DFT results

According to r2SCAN+rVV10, a shorted capacitor of wurtzite Al0.67Sc0.33N (0001) between Pt(110) electrodes (8 cation planes thick, ordered alloy with zigzag chains of the rarer cation, fcc Pt strained to fit the film, abrupt single-domain model, at the interface that the polarization points toward) (remark: not checked against measurements; the electrode is strained by up to 6.5%) has an out-of-plane separation Δz between the film's outermost cations and the electrode's terminating plane of 2.09 Å, an interface-plane rumpling on the electrode side of 0.42 Å, an areal Bader charge density of the nearer half of the electrode of -5.49 e/nm², a mean Bader charge q_Bader of the film's outermost N of -2.14 e and a largest outward offset of the film's N from its terminal cation layer of -0.47 Å. At the HSE06 on r2SCAN geometries level, a Zn atom (neighbours O at 1.88, 1.88 and 2.09 Å; H at 1.72 Å; nearest metal In at 2.90 Å; 1.72 Å from the defect) at an O vacancy holding two H (charge +2; as one H on metal and a hydroxyl; the missing O was bonded to 3 In and 1 Zn; nearest metals Zn at 1.9 Å, In at 2.0 Å, In at 2.3 Å, In at 2.9 Å and Zn at 3.7 Å) in amorphous In-Ga-Zn oxide (In:Ga:Zn = 1:1:2) (remark: such values missed their lab check; a learned potential made the glass) shows a C_Q (e²qQ/h) of ⁶⁷Zn of -25.6 MHz and a quadrupole asymmetry parameter η of 0.36. At the ωB97X-D3(BJ) level, gaseous ScCl2(OMe)⁺ (doublet, cation of: dichloro(methoxo)scandium) shows a charge on the Sc atom from Hirshfeld population analysis (HPA) of 0.89 e, a Hirshfeld partial charge on each chlorine atom of -0.13 e, a Hirshfeld fragment charge of CH3O of 0.37 e, a Hirshfeld spin population ρ_spin(Sc) of 0.01, a Hirshfeld N_α − N_β for each Cl atom of 0.02 and an integrated spin density on the MeO moiety (Hirshfeld partitioning) of 0.96. At the HSE06 on r2SCAN geometries level, an O atom (bonded to 3 In and 1 Ga; 3.67 Å from the defect) at interstitial H (charge -1; as H on metal; nearest metals In at 1.9 Å, In at 2.3 Å, In at 2.7 Å, In at 3.2 Å and Ga at 3.4 Å) in amorphous In-Ga mixed oxide with a molar In-to-Ga ratio of 1:1 (remark: such values missed their lab check; a learned potential made the glass; usually not the lowest form at this charge) shows a ¹⁷O quadrupolar coupling constant C_Q of 3.01 MHz. According to DFT (r2SCAN), interstitial Cu in amorphous ZrO₂ (charge +2 e, most stable site in each amorphous cell, cell-averaged) (remark: a learned potential made the glass) has a Bader effective charge of Cu, positive for electron loss of 1.16 e and a net spin moment of 1 Bohr magnetons. At the harmonic transition-state theory on RPBE//rev-vdW-DF2 level, MoOCl₄* → MoOCl₃* + Cl* on Mo(110) precovered with 10.7 O/nm² (surface cell area 1.12 nm²) (remark: the layer rearranges into a higher form than its reference, and a lower one may exist; a pose with a barely broken bond is lower; an adsorbed state may be short-lived; it may split as it lands; the layer has a lower arrangement that the search missed; the barrier may be far too high, as the path may not begin at the reactant's lowest pose; a lower path, on which other bonds change too, may exist; may be too fast, as any rise to the separated fragments isn't counted) shows a 200 °C forward rate constant, log10(k/s⁻¹) of 7.3, a 300 °C forward rate constant, log10(k/s⁻¹) of 8.2 and a 400 °C forward rate constant, log10(k/s⁻¹) of 8.8. At the DFT (PBEsol) level, Ca/Ti co-substituted wurtzite GaN with cation-site fractions of 16.7% Ca and 16.7% Ti (zero pressure, one Ga₃₂Ca₈Ti₈N₄₈ SQS) (remark: not checked against measurements) shows a static dielectric constant in the c-plane, strain-clamped of 12.42 and a static k value along c at fixed strain of 14.77. At the scalar-relativistic CCSD(T) level, an isolated pair of neutral Ar and Cu atoms (lowest electronic state found, head-on collision, by centre-of-mass energy) (remark: not checked against measurements) shows a minimum internuclear distance at a collision energy of 1 eV of 1.982 Å, a minimum internuclear distance at a collision energy of 3 eV of 1.710 Å, a minimum internuclear distance at a collision energy of 10 eV of 1.444 Å, a minimum internuclear distance at a collision energy of 30 eV of 1.197 Å, a minimum internuclear distance at a collision energy of 100 eV of 0.919 Å and a minimum internuclear distance at a collision energy of 300 eV of 0.700 Å. At the r2SCAN+rVV10 level, the reaction Si-O + HF → Si-F + H-O of one molecule with one Si-O bond in glassy SiO_x at x = 1.75 (Si₄₀O₇₀ structural model) (at a typical Si–O–Si linkage of 125°, breaking bond 1.62 Å, target Si bonded to 4 O, leaving O to 2 Si) (remark: the glass is a bond-switching model; the attacked bond doesn't fully break) shows a theoretical HOMO–LUMO gap of the transition-state cell at Γ of 5.02 eV and a theoretical supercell band gap at Γ in the product state of 4.92 eV. At the harmonic transition-state theory on r2SCAN+rVV10//rev-vdW-DF2 level, HCHO* → CH₂* + O* on C49 TiSi₂(021) (Si-terminated, a < c < b setting) (remark: the same calculation in rev-vdW-DF2 missed its lab check on barriers) shows a log10(k_rev/s⁻¹) at 300 °C, per site at unit coverages of -3.4 and a log10 of the fraction of gas-phase collisions with the surface that lead to reaction at 300 °C of 0.0. At the HISS level, interstitial H in HfO2 in Pca21 (net spin 1 μB at charge 0 and 0 μB at charge -1, in a metastable form at charge 0) (remark: one charge is never the lowest (negative U); this method missed its lab check) shows an acceptor level (-/0) above E_v of 3.15 eV and an acceptor level (-/0) below E_c of 3.82 eV. At the ωB97X-D3(BJ) level, gaseous POF3⁻ (doublet, anion of: phosphoryl fluoride) shows a P–O interatomic distance of 1.482 Å, a min. P-F distance (centre to ligand) of 1.613 Å, a longest P–F distance from the central atom to a ligand of 1.710 Å, a min ∠F-P-F of 89 degrees, a largest ∠F–P–F of 149 degrees and a min ∠F-P-O of 105 degrees. At the DFT (r2SCAN) level, polar orthorhombic (Pca21) HfO2 with Sn on 6.25% of the cation sites and uncompensated vacancies on 3.12% of the O sites (stress-free, one quasi-random Hf30Sn2O62 cell, uniform polarization reversal with oxygen crossing the cation planes, through Pbcm) (remark: not checked against measurements) shows an energy barrier to polarisation reversal, ΔE_b of 156.5 meV per formula unit, an energy offset of the reversed-polarization state from the starting state, without dopant migration of 0.0 meV per formula unit and a half of the polarisation reversal 2P_s along the c-axis of 68.4 μC/cm2. At the DFT (r2SCAN) level, an O atom (bonded to 1 Ga and 2 Zn; 3.89 Å from the defect) at interstitial H (charge -1; as a hydroxyl; nearest metals Zn at 2.5 Å, Zn at 2.5 Å, Zn at 2.6 Å, Zn at 2.6 Å and Zn at 3.1 Å) in amorphous Ga-Zn oxide (Ga:Zn = 1:5) (remark: such values missed their lab check; a learned potential made the glass; metals trap two of the electrons, and in HSE06 such forms are almost never as stable as charge +1; includes a lasting rearrangement of the glass) shows a ¹⁷O quadrupolar coupling constant C_Q of 5.04 MHz and a quadrupole asymmetry parameter η of 0.34. According to RPBE ΔSCF on r2SCAN+rVV10 geometries, a surface Rh atom (bonded to 9 Rh, and to C of the adsorbate; level with the adsorbate-free surface's top heavy atom; one of 3 alike) beside reacted GaMe3 (split into CH3Ga (on Rh) and 2 × CH3 (on Rh)) on adsorbate-free Rh (111) facet (surface coverage 1.01 nm⁻²) (remark: its lab check passed, but had no case like this; other products may be lower) has a Rh 3d5/2 core-electron binding energy (CEBE) from E_F on a scale anchored to one measured line of 306.96 eV and a Rh 3d5/2 relative binding energy (substrate line set to zero) of -0.26 eV. According to CCSD(T)//ωB97X-D3(BJ), the gas-phase dissociative ionization e⁻ + Ta(OEt) → Ta⁺ + OEt + 2 e⁻ (remark: not checked against measurements; spin-contaminated; an atom's spin-orbit lowering may be too small; a structure keeps a stray imaginary mode) has a thermodynamic threshold energy at 0 K of 12.09 eV.